Calculated properties

We ran DFT-r2SCAN on m-Hf0.25Zr0.75O2 (space group P21/c) with uncompensated oxygen vacancies at 3.12% of oxygen sites (fully relaxed, single Zr24Hf8O62 SQS) (remark: not checked against measurements) and found that its shortest lattice parameter of the pseudocubic cell is 5.141 Å, its intermediate pseudocubic lattice constant is 5.211 Å and its longest pseudocubic lattice parameter is 5.314 Å. When a freestanding 3.03-nm-thick (111)-oriented thin film of IrAl (No. 221) (thickness 35 atomic layers, two Al-terminated surfaces, T = 300 K, I ∥ [10-1], resolved by atomic-sphere weights) is calculated with DFT-r2SCAN, the layer-resolved ballistic conductance fraction (layer 31 from the top, Al plane) is 0.2 %, the layer-resolved ballistic conductance fraction (layer 32 from the top, Ir plane) is 5.7 %, the layer-resolved ballistic conductance fraction (layer 33 from the top, Al plane) is 0.8 %, the layer-resolved ballistic conductance fraction (layer 34 from the top, Ir plane) is 10.6 % and the layer-resolved ballistic conductance fraction (layer 35 from the top, Al plane) is 1.5 %. We ran transition-state theory on PBEsol on an isolated Cu adatom on a pseudomorphic Ru monolayer on Rh(111) (remark: not checked against measurements; the added element's arrangement is assumed; only a scale, as the barrier is under 3 kT) and found that its single-path hopping rate in the most favorable direction at 250 °C is 1.4e+11 s⁻¹ and its single-path hopping rate in the most favorable direction at 400 °C is 2.6e+11 s⁻¹. We ran DFT-PBEsol on atomic site-swapping disorder in OsAl (No. 221) (long-range order parameter S = 0.00, with 1 fully ordered and 0 fully disordered) (remark: run without spin, though such a defect may be magnetic; the lattice partly rebuilt itself on relaxing; a cell changed shape, which a film might not allow) and found that its N(EF) is 0.59 states/(eV atom) and its ΔE per atom with respect to the ideal crystal is 0.230 eV/atom.